Computed values

| Formula | Symmetry | System | Theory | Remark | Result |
|---|---|---|---|---|---|
| InGaZnO4 in a low-density amorphous state at 5.53 g/cm³ | - | O atom (bonded to 3 Ga at 1.84 to 1.95 Å), non-defective cell, melt-quench realization 1 | r2SCAN | such values missed their lab check; a learned potential made the glass | ¹⁷O quadrupole coupling C_Q (eQV_zz/h) 6.10 MHz; EFG asymmetry parameter η 0.31 |
| H-covered Si(001)-2×1 | - | reaction SiHCl3(g) + H* → SiHCl2* + HCl(g) (exchange with a surface group; the two bonds swap partners) at a surface Si atom, 2.36 nm² cell | rev-vdW-DF2//r²SCAN+rVV10 | not checked against measurements | binding energy before reaction (negative if bound) -0.30 eV; reaction energy ΔE, separated reactants → separated products 0.50 eV; reaction energy from separated reactants to adsorbed products, before desorption 0.37 eV; desorption energy of the gaseous product 0.13 eV |
| hydroxylated α-cristobalite SiO2(101) (single silanols, 4.9 OH/nm²) | - | C atom (in C6H17HfN2O2; bonded to 3 H and C; one of 2 alike) of the adsorbed product of the step O-Hf(NEtMe)3* + H2O2 → O-Hf(NEtMe)2(OOH)* + HNEtMe (earlier: Hf(NEtMe)4 binds at O-H and loses NEtMe as HNEtMe), coverage 0.61 × 10¹⁴ cm⁻² | r²SCAN on r²SCAN+rVV10 geometries | the product may have lower forms | C Bader charge (ground state) 0.04 e; final-state Bader charge of C, including the core-hole charge -1.07 e; Bader electrons gained by the adsorbate upon core-hole creation (overestimates the charge transfer) 0.05; initial-state ΔBE(C 1s) range across like atoms (max − min) 0.12 eV |
| a rearranged form of bare β-Ga2O3(010), after adsorbing 20.4 H per nm² | - | 1.37 nm² cell | r²SCAN+rVV10 | a rebuilt layer, which a real surface needn't reach | vacuum-referenced VBM of the slab's upper half -6.88 eV; conduction band minimum of the slab's upper half relative to vacuum -2.43 eV |
| the aqueous equilibrium [Ru(H2O)6]³⁺ + C6H5N3 ⇌ [Ru(C6H5N3)(H2O)5]³⁺ + H2O | - | ligand, in any protonation state: benzotriazole | r²SCAN-D4/SMD//B3LYP-D4 with no outer waters | the same calculation in ωB97M-V/SMD missed its lab check; the method's mean absolute error on like measurements is 8.8 log units | binding constant expressed as log10 K at 25 °C 8.3 |
| loss of one H atom from adsorbed HCN to the Ru(10-15) surface, leaving CN* and H* | - | - | r²SCAN+rVV10//rev-vdW-DF2 | the same calculation in rev-vdW-DF2 missed its lab check | activation energy from the adsorbed reactant 0.31 eV; apparent activation energy relative to the gas-phase reactant -2.63 eV |
| ferroelectric LiNbO3 | R3c | hafnium atom occupying a lithium lattice site (Hf_Li) | r2SCAN | this charge state isn't settled | nearest-neighbor Hf-O distance (charge state +2) 2.00 Å; Δr(Hf) from the lattice site, q = +2 0.03 Å |
| pristine monoclinic HfO2(-111) | - | one impact of a neutral 25 eV Ar atom, projectile launched perpendicular to the surface, aimed to miss oxygen 1.2 Å deep by 0.80 Å and hafnium 1.2 Å deep by 1.59 Å, 0 K substrate, depths taken from the highest host atom, negative above it | r²SCAN molecular dynamics | one trajectory, not a mean | net potential-energy increase ΔE_p after 36.4 fs 13.14 eV; net potential-energy increase ΔE_p after 52.4 fs 14.97 eV; net potential-energy increase ΔE_p after 101 fs 14.23 eV; net potential-energy increase ΔE_p after 131 fs 13.71 eV; net potential-energy increase ΔE_p after 146 fs 11.65 eV; net potential-energy increase ΔE_p after 176 fs 10.58 eV |
| AbbA BccB CaaC polytype of 3-layer GaSe | - | site order: bottom to top, uppercase = anion | HSE06 on r²SCAN+rVV10 geometries | not checked against measurements | calculated VBM–CBM gap 2.24 eV |
| loss of one Cl atom from adsorbed SiHCl to the Mo(110) surface, leaving SiH* and Cl* | - | - | harmonic transition-state theory on RPBE//rev-vdW-DF2 | the barrier may be far too high, as the path may not begin at the reactant's lowest pose | log10 k_f(200 °C) in s⁻¹ 5.1; log10 k_f(300 °C) in s⁻¹ 6.3; log10 k_f(400 °C) in s⁻¹ 7.1; log₁₀(k_−1/s⁻¹), reverse step, per site with θ = 1 for each reacting adsorbate, T = 300 °C 1.2 |